We ran DD-RSH-CAM on Al substituting for Ge in α-GeTe (R3m) (remark: a charge may not be stable; this method missed its lab check) and found that its highest stable charge is 1 e. We ran RPBE-D3//r2SCAN+rVV10 on acetic acid adsorbed on Si(111), with one Cl on each top Si atom (molecular adsorbate, areal density 0.87 nm⁻²) (remark: not checked against measurements) and found that its adsorption energy (negative if bound) is -0.21 eV. We ran HSE06 on r2SCAN geometries on a Ga atom (bonded to 5 O; 3.97 Å from the defect) at an O vacancy (charge +2; the missing O was bonded to 1 In and 2 Ga; nearest metals Ga at 2.0 Å, Ga at 2.1 Å, In at 2.2 Å, Ga at 3.2 Å and In at 3.2 Å) in amorphous In-Ga oxide (In:Ga = 3:1) (remark: such values missed their lab check; a learned potential made the glass) and found that its quadrupole coupling C_Q of ⁷¹Ga is -8.1 MHz. We ran r2SCAN molecular dynamics on one impact of a neutral 15 eV Ar atom on bare Cu(111) surface (at normal incidence, aiming point 0.1 Å from the highest Cu atom, line of incidence 0.10 Å from surface Cu and 1.36 Å from Cu at a depth of 2.1 Å, substrate at 0 K, depths relative to the highest substrate atom, positive into the substrate) (remark: one trajectory, not a mean) and found that its kinetic energy of the slab (at 79.2 fs) is 6.15 eV, its kinetic energy of the slab (at 98 fs) is 5.92 eV, its kinetic energy of the slab (at 116.7 fs) is 4.71 eV and its kinetic energy of the slab (at 157 fs) is 3.46 eV. We ran HSE06 on the N-Ga pair (N_{O}–Ga_{Si}) in low quartz (SiO₂) (charge 0, spin 1, about C1 symmetry, nucleus: O with 2 Si at 1.59 to 1.62 Å, 2.67 Å from the atom with the most spin) and found that its principal ¹⁷O hyperfine value (smallest in size) is 1.64 MHz, its principal ¹⁷O hyperfine value (middle in size) is 2.94 MHz, its principal ¹⁷O hyperfine value (largest in size) is -7.07 MHz and its core-polarization part of the isotropic ¹⁷O hyperfine coupling is 2.84 MHz. When the reaction SiN(CH3)2* + H* → HN(CH3)2* + Si* on Si-terminated TiSi(210) (axes b < c < a) is calculated with optB88-vdW//rev-vdW-DF2 (remark: not checked against measurements), the reaction energy (each species adsorbed separately) is 0.05 eV. We ran scalar-relativistic LDA on an isolated pair of neutral He and Ta atoms (lowest electronic state found, head-on collision, by centre-of-mass energy) (remark: not checked against measurements) and found that its distance of closest approach (at 300 eV) is 0.4688 Å, its distance of closest approach (at 1000 eV) is 0.2962 Å and its distance of closest approach (at 3000 eV) is 0.1823 Å. We ran r2SCAN on LiRuGa2 (Fm-3m) (remark: not checked against measurements) and found that its Fermi surface area summed over both spins is 34.8 Å⁻², its mean Fermi velocity is 8.07 ×10⁵ m/s and its density of states at the Fermi level is 0.390 states/(eV atom). We ran r2SCAN+rVV10 on a 3-atom Cu cluster on bare NiSi(010), in the setting Pnma, whose b is the shortest axis (lowest-energy motif found, surface reactions not excluded) (remark: it reacts with the surface, and a lower structure may well be missing; the thin slab distorts; the surface is metastable, as it has a lower form) and found that its shortest Cu-Cu distance within the cluster is 2.50 Å, its shortest distance to a surface Si atom is 2.31 Å, its net Bader charge on the cluster is -0.09 e, its net Hirshfeld spin moment on the cluster is 0.0 μB and its adhesion energy against the free cluster frozen in this shape (positive if bound) is 9.92 eV. When the gas-phase abstraction Rh(acac)3 + H → Rh(CH3C(O)CHC(CH2)O)(acac)2 + H2 (acac: acetylacetonate) is calculated with PW6B95-D3(BJ)//ωB97X-D3(BJ) (remark: the same calculation in ωB97M-V missed its lab check on activation energies), the activation enthalpy at 298 K (from separated reactants, doublet path) is 18.6 kJ/mol. When an ordered monolayer of the thiol C12H23F3S (R-SH → RS* + ½ H2, R = 12,12,12-trifluorododecyl) on pristine Ru(0001) (surface density 3.97 molecules per nm², 1 in each cell) is calculated with rev-vdW-DF2 (remark: not checked against measurements), the reaction energy per molecule (from the uncoated surface and the gas, negative if favourable) is -3.10 eV, the reaction energy per area (from the uncoated surface and the gas, negative if favourable) is -12.3 eV/nm² and the work function of the uncoated surface is 5.34 eV. When shandite-type In₂Rh₃S₂ (r2SCAN lattice parameters and atomic positions) is calculated with r2SCAN + Boltzmann transport with a constant mean free path (remark: this method missed its lab check), the ordinary weak-field Hall coefficient at 295 K (negative if electron-like) (field along a) is 4.18 ×10⁻¹⁰ m³/C, the ordinary weak-field Hall coefficient at 295 K (negative if electron-like) (field along c) is 7.20 ×10⁻¹⁰ m³/C and the ordinary weak-field Hall coefficient at 295 K (negative if electron-like) (averaged over directions) is 5.18 ×10⁻¹⁰ m³/C.